Computed values

| compound | symmetry | method | result |
|---|---|---|---|
| potassium mercury arsenide (K₄HgAs₂) | #166 | r2SCAN+rVV10 | ΔE_f -0.55 eV/atom |
| TaSeS | #156 | r2SCAN+D4 | current spin polarization (I_maj − I_min)/(I_maj + I_min) 0.0 %; RMS Fermi velocity v_F,rms 5.56 10⁵ m/s; lowest intraband plasma frequency over all polarization directions 1.78 eV; intraband plasma frequency maximised over crystal directions 5.35 eV; ρλ 14.3 10⁻¹⁶ Ω m²; ρλ figure of merit along the optimum axis 10.2 10⁻¹⁶ Ω m² |
| RbUO₃Cl | #11 | DFT-HSE06 | theoretical minimum vertical gap between the valence and conduction bands 3.82 eV |
| Al3AsO6 | P-3 | r2SCAN+D4 | net magnetization 0.00 Bohr magnetons per atom |
| thallium antimony sulfide (TlSbS₂) | #8 | DFT-r2SCAN | net magnetization 0.00 Bohr magnetons per atom |
| NaPtAg intermetallic | #216 | DFT-r2SCAN | mean atomic volume 21.6 Å³ per atom |
| Li₂SiP₂ | #122 | r2SCAN+rVV10 | ρ_calc 1.99 g/cm^3; decomposition energy ΔE_d (compound minus competing phases) 24 meV atom⁻¹; crystal binding energy relative to isolated atoms 3.63 eV/atom |
| rubidium lutetium fluoride (RbLuF₄) | #62 | DFT-r2SCAN | mean atomic volume 19.2 Å³ per atom |